First-principles data

formula; case; method; remark; result
amorphous oxide with a metal composition of In:Ga:Zn = 1:3:2; "O atom (bonded to 1 In, 1 Ga and 1 Zn; 3.62 Å from the defect) at an O vacancy holding one H (charge -1; as H on metal; the missing O was bonded to 3 Ga and 1 Zn; nearest metals Ga at 2.0 Å, Ga at 2.2 Å, Ga at 2.4 Å, Zn at 2.4 Å and Ga at 3.0 Å)"; HSE06 on r2SCAN geometries; "such values missed their lab check; a learned potential made the glass; it may ionize in a larger cell; metals trap two of the electrons, and in HSE06 such forms are almost never as stable as charge +1; includes a lasting rearrangement of the glass"; ¹⁷O quadrupole coupling constant (C_Q) 5.28 MHz
amorphous In-Ga-Zn oxide (In:Ga:Zn = 1:2:1); O atom (bonded to 3 Ga and 1 Zn at 1.91 to 2.15 Å), defect-free, quenched sample 4; r2SCAN meta-GGA; "such values missed their lab check; a learned potential made the glass"; "¹⁷O quadrupole coupling constant (C_Q) -3.17 MHz; η (EFG) 0.25"
amorphous In-Ga-Zn oxide (In:Ga:Zn = 4:1:1); O atom (bonded to 3 In and 1 Ga at 1.84 to 2.46 Å), defect-free, quenched sample 2; LAK on r2SCAN geometries; "such values missed their lab check; a learned potential made the glass"; ¹⁷O quadrupole coupling constant (C_Q) 1.51 MHz
a-InGaZnO₄ model prepared by cooling at 270 K/ps; O atom (bonded to 2 Ga and 1 Zn at 1.81 to 1.98 Å), pristine structure from quench run 7; LAK on r2SCAN geometries; "such values missed their lab check; a learned potential made the glass"; ¹⁷O quadrupole coupling constant (C_Q) 5.09 MHz
amorphous In-Ga-O with In:Ga = 1:1; "O atom (bonded to 4 In; 2.82 Å from the defect) at interstitial H (charge -1; as H on metal; nearest metals In at 1.8 Å, Ga at 2.3 Å, Ga at 2.9 Å, In at 3.0 Å and Ga at 3.2 Å)"; LAK on r2SCAN geometries; "such values missed their lab check; a learned potential made the glass; usually not the lowest form at this charge; the sign means little, as η is near 1"; ¹⁷O quadrupole coupling constant (C_Q) -2.30 MHz
amorphous oxide with a metal composition of In:Ga:Zn = 10:1:1; "O atom (bonded to 2 In and 1 Ga; 1.96 Å from the defect) at interstitial H (charge -1; as a hydroxyl; nearest metals In at 2.6 Å, Ga at 2.7 Å, In at 2.7 Å, In at 3.1 Å and Zn at 3.2 Å)"; LAK on r2SCAN geometries; "such values missed their lab check; a learned potential made the glass; metals trap two of the electrons, and in HSE06 such forms are almost never as stable as charge +1; includes a lasting rearrangement of the glass"; ¹⁷O quadrupole coupling constant (C_Q) 3.16 MHz
amorphous oxide with a metal composition of In:Ga:Zn = 5:1:3; O atom (bonded to 1 In, 1 Ga and 1 Zn at 1.82 to 2.03 Å), pristine structure from quench run 2; r2SCAN meta-GGA; "such values missed their lab check; a learned potential made the glass"; "¹⁷O quadrupole coupling constant (C_Q) 5.44 MHz; η (EFG) 0.14"
amorphous oxide with a metal composition of In:Ga:Zn = 1:1:2; O atom (bonded to 1 In and 2 Ga at 1.81 to 2.38 Å), pristine structure from quench run 2; LAK on r2SCAN geometries; "such values missed their lab check; a learned potential made the glass"; ¹⁷O quadrupole coupling constant (C_Q) 4.30 MHz
amorphous oxide with a metal composition of In:Ga:Zn = 4:2:3; "O atom (bonded to 2 In and 2 Ga; to 1 In and 2 Ga without the defect; 3.98 Å from the defect) at interstitial H (charge -1; as a hydroxyl; nearest metals In at 2.4 Å, In at 2.5 Å, Ga at 2.9 Å, Ga at 2.9 Å and In at 3.1 Å)"; r2SCAN meta-GGA; "such values missed their lab check; a learned potential made the glass; it may ionize in a larger cell; metals trap two of the electrons, and in HSE06 such forms are almost never as stable as charge +1; includes a lasting rearrangement of the glass"; "¹⁷O quadrupole coupling constant (C_Q) 2.60 MHz; η (EFG) 0.47"
amorphous Ga-Zn oxide (Ga:Zn = 1:1); "O atom (bonded to 2 Ga and 1 Zn; 3.25 Å from the defect) at an O vacancy (charge 0; the missing O was bonded to 1 Ga and 3 Zn; nearest metals Ga at 1.6 Å, Zn at 1.8 Å, Zn at 2.5 Å, Zn at 2.7 Å and Ga at 3.6 Å)"; r2SCAN meta-GGA; "such values missed their lab check; a learned potential made the glass; the sign means little, as η is near 1"; "¹⁷O quadrupole coupling constant (C_Q) -4.55 MHz; η (EFG) 0.93"
amorphous In-Zn-O with In:Zn = 1:5; "O atom (bonded to 2 In and 2 Zn; 2.71 Å from the defect) at an O vacancy (charge 0; the missing O was bonded to 4 Zn; nearest metals Zn at 1.7 Å, Zn at 1.9 Å, Zn at 2.1 Å, Zn at 2.8 Å and Zn at 2.9 Å)"; LAK on r2SCAN geometries; "such values missed their lab check; a learned potential made the glass; it may ionize in a larger cell"; ¹⁷O quadrupole coupling constant (C_Q) 3.23 MHz
amorphous In-Ga-O with In:Ga = 2:1; O atom (bonded to 4 In at 2.08 to 2.40 Å), pristine structure from quench run 2; HSE06 on r2SCAN geometries; "such values missed their lab check; a learned potential made the glass"; ¹⁷O quadrupole coupling constant (C_Q) 2.62 MHz
amorphous In-Ga-O with In:Ga = 1:2; O atom (bonded to 1 In and 3 Ga at 1.96 to 2.24 Å), pristine structure from quench run 1; LAK on r2SCAN geometries; "such values missed their lab check; a learned potential made the glass"; ¹⁷O quadrupole coupling constant (C_Q) 3.52 MHz
amorphous In-Ga-Zn oxide (In:Ga:Zn = 3:1:2); "O atom (bonded to 2 In, 1 Ga and 1 Zn; 3.35 Å from the defect) at interstitial H (charge +1; as a hydroxyl; nearest metals Zn at 2.3 Å, Zn at 2.5 Å, Zn at 2.5 Å, In at 2.6 Å and In at 2.7 Å)"; HSE06 on r2SCAN geometries; "such values missed their lab check; a learned potential made the glass"; ¹⁷O quadrupole coupling constant (C_Q) 2.38 MHz
amorphous In-Zn-O with In:Zn = 1:1; "O atom (bonded to 2 In and 1 Zn; 2.84 Å from the defect) at interstitial H (charge -1; as H on metal; nearest metals Zn at 1.7 Å, In at 1.8 Å, In at 3.1 Å, Zn at 3.1 Å and In at 3.3 Å)"; HSE06 on r2SCAN geometries; "such values missed their lab check; a learned potential made the glass; usually not the lowest form at this charge; includes a lasting rearrangement of the glass"; ¹⁷O quadrupole coupling constant (C_Q) 5.86 MHz
amorphous Ga-Zn-O with Ga:Zn = 2:1; "O atom (bonded to 2 Ga and 2 Zn; 3.55 Å from the defect) at interstitial H (charge +1; as a hydroxyl; nearest metals Ga at 2.4 Å, Ga at 2.5 Å, Zn at 2.8 Å, Zn at 2.9 Å and Zn at 3.3 Å)"; r2SCAN meta-GGA; "such values missed their lab check; a learned potential made the glass; includes a lasting rearrangement of the glass"; "¹⁷O quadrupole coupling constant (C_Q) 2.84 MHz; η (EFG) 0.72"
amorphous oxide with a metal composition of In:Ga:Zn = 2:1:2; "O atom (bonded to 2 In and 2 Zn; to 3 In and 1 Zn without the defect; 2.55 Å from the defect) at interstitial H (charge -1; as H on metal; nearest metals In at 1.8 Å, Zn at 1.8 Å, In at 3.0 Å, Zn at 3.1 Å and Zn at 3.2 Å)"; r2SCAN meta-GGA; "such values missed their lab check; a learned potential made the glass; usually not the lowest form at this charge"; "¹⁷O quadrupole coupling constant (C_Q) -4.20 MHz; η (EFG) 0.47"
amorphous In-Ga-O with In:Ga = 3:1; O atom (bonded to 2 In and 1 Ga at 1.87 to 2.12 Å) (the lower in coupling of 2 such), pristine structure from quench run 1; r2SCAN with semicore states; "such values missed their lab check; a learned potential made the glass"; ¹⁷O quadrupole coupling constant (C_Q) 3.83 MHz
amorphous oxide with a metal composition of In:Ga:Zn = 1:3:6; "O atom (bonded to 2 Ga and 1 Zn; to 2 Ga and 2 Zn without the defect; 2.87 Å from the defect) at an O vacancy holding one H (charge -1; as H on metal; the missing O was bonded to 1 In, 1 Ga and 1 Zn; nearest metals Ga at 2.1 Å, Zn at 2.3 Å, Zn at 3.1 Å, In at 3.4 Å and Zn at 3.5 Å)"; LAK on r2SCAN geometries; "such values missed their lab check; a learned potential made the glass; it may ionize in a larger cell; metals trap two of the electrons, and in HSE06 such forms are almost never as stable as charge +1"; ¹⁷O quadrupole coupling constant (C_Q) 3.91 MHz
amorphous In-Ga-Zn oxide (In:Ga:Zn = 2:1:3); "O atom (bonded to 3 Zn; 4.00 Å from the defect) at an O vacancy holding two H (charge +2; as one H on metal and a hydroxyl; the missing O was bonded to 1 In and 3 Zn; nearest metals Zn at 1.7 Å, Zn at 2.2 Å, Zn at 2.2 Å, In at 2.5 Å and Zn at 3.0 Å)"; HSE06 on r2SCAN geometries; "such values missed their lab check; a learned potential made the glass"; ¹⁷O quadrupole coupling constant (C_Q) -2.08 MHz
amorphous oxide with a metal composition of In:Ga:Zn = 2:2:1; O atom (bonded to 2 In and 1 Ga at 1.83 to 2.14 Å), pristine structure from quench run 5; r2SCAN with semicore states; "such values missed their lab check; a learned potential made the glass; the sign means little, as η is near 1"; ¹⁷O quadrupole coupling constant (C_Q) 5.25 MHz
amorphous Ga2O3; "O atom (bonded to 3 Ga; 3.30 Å from the defect) at an O vacancy holding two H (charge 0; as two H on metals; the missing O was bonded to 3 Ga; nearest metals Ga at 1.6 Å, Ga at 1.8 Å, Ga at 2.7 Å, Ga at 2.8 Å and Ga at 3.4 Å)"; LAK on r2SCAN geometries; "such values missed their lab check; a learned potential made the glass"; ¹⁷O quadrupole coupling constant (C_Q) 5.62 MHz
amorphous In-Zn-O with In:Zn = 1:3; "O atom (neighbours Zn at 1.88 Å (which has 3 O), Zn at 1.94 Å (3 O), Zn at 1.94 Å (4 O), Zn at 2.07 Å (5 O); 2.75 Å from the defect) at an O vacancy holding one H (charge +1; as H on metal; the missing O was bonded to 2 In and 1 Zn; nearest metals Zn at 1.8 Å, In at 2.1 Å, Zn at 2.7 Å, In at 2.7 Å and Zn at 2.9 Å)"; LAK on r2SCAN geometries; "such values missed their lab check; a learned potential made the glass; includes a lasting rearrangement of the glass"; "¹⁷O quadrupole coupling constant (C_Q) 2.91 MHz; η (EFG) 0.52"
amorphous Ga-Zn-O with Ga:Zn = 1:2; "O atom (bonded to 1 Ga and 2 Zn; 3.14 Å from the defect) at interstitial H (charge +1; as a hydroxyl; nearest metals Ga at 2.4 Å, Zn at 2.5 Å, Zn at 2.5 Å, Zn at 2.6 Å and Zn at 2.8 Å)"; HSE06 on r2SCAN geometries; "such values missed their lab check; a learned potential made the glass; includes a lasting rearrangement of the glass"; ¹⁷O quadrupole coupling constant (C_Q) 4.86 MHz